DFT results

We ran PBEsol ΔSCF on r²SCAN+rVV10 geometries on an N atom (in FN; bonded to F, and to 3 Ru of the surface) of reacted NF3 (split into FN (on Ru) and 2 × F (on Ru)) on Ru(0001)-(2×2) with 0.25 ML of O in hcp sites (coverage 0.99 per nm²) (remark: its lab check passed, but had no case like this; other products may be lower) and found that its N 1s BE (vs. EF, one-point calibration to experiment) is 399.30 eV.
When a Zn atom (neighbours O at 1.84, 1.90 and 2.02 Å; nearest metal Zn at 2.88 Å; 2.37 Å from the defect) at an O vacancy (charge +2; the missing O was bonded to 1 In, 1 Ga and 1 Zn; nearest metals Zn at 2.4 Å, In at 2.5 Å, Ga at 2.7 Å, Zn at 3.0 Å and In at 3.2 Å) in low-density a-InGaZnO4 model with ρ = 5.53 g·cm⁻³ is calculated with r2SCAN (remark: not checked against measurements; a learned potential made the glass; without the cell's charged background, about 0.2 eV higher per unit of positive charge; with the core hole its sign may differ), the Zn 1s XPS binding energy shift (initial-state approximation) referenced to the mean of all Zn sites in the defect-free film is 1.26 eV and the Zn 1s binding energy shift without final-state effects, relative to the same atom in the absence of the defect is 0.97 eV.
When an O atom (in C4H13HfN2O; bonded to H and Hf; accepting an H bond from O) of the adsorbed product of the step O-Hf(C5H5)(NMe2)2* + H2O → O-Hf(NMe2)2(OH)* + CpH (earlier: HfCp(NMe2)3 binds at O-H and loses NMe2 as HNMe2) on (101)-oriented α-cristobalite SiO2 with a single-silanol surface concentration of 4.9 × 10¹⁴ cm⁻² (coverage 0.61 per nm²) is calculated with HSE06 ΔSCF on r²SCAN+rVV10 geometries (remark: its lab check passed, but had no case like this; the product may have lower forms), the O 1s core ionization energy (relative to the vacuum level of the surface with no adsorbate, calibrated using one experimental peak) is 537.47 eV and the O 1s binding energy shift relative to the substrate peak is -0.48 eV.
When the Ru_Hf defect in baddeleyite-type hafnium dioxide (charge -1, spin 1/2, about C1 symmetry, nucleus: Ru with 6 O at 1.99 to 2.23 Å, part of the defect and with the most spin) is calculated with HSE06 (remark: not checked against measurements; the sign means little, as η is near 1), the ¹⁰¹Ru quadrupole coupling constant CQ is 141 MHz and the EFG asymmetry (Vxx − Vyy)/Vzz is 0.90.